Simulation summary

LAK ΔSCF on r2SCAN geometries gives a Zr atom (bonded to 6 O at 2.07 to 2.25 Å and 1 F at 2.13 Å; bonded to the added F; 2.8 Å into the orthorhombic Hf0.5Zr0.5O2 from the electrode's outer plane that the polarization points towards) at F on O's site (2.4 Å into the orthorhombic Hf0.5Zr0.5O2 from the electrode's outer plane that the polarization points towards) in a stack of orthorhombic Hf0.5Zr0.5O2 between W(001) electrodes with 6.0 more O per nm² (remark: atoms' shifts narrowly missed their lab check; one small model of the interface; the stack has a lower, rebuilt form; a final state screened by an electron from the metal, up to 1 eV under the poorly screened one; the oxide's binding energies are probably too high) a shift in Zr 3d core-electron binding energy (CEBE) on going from ZrF4 gas (vacuum-level zero) to the solid (Fermi-level zero) of -9.61 eV.